Within PBEsol, randomly placed Mo atoms on Al sites in Al in Fm-3m (2.9 per 100 lattice sites) is found to have a typical distance from Mo to the nearest Mo of 4.35 Å, a typical distance from Mo to the nearest Al of 2.73 Å and a typical distance from Al to the nearest Al of 2.80 Å.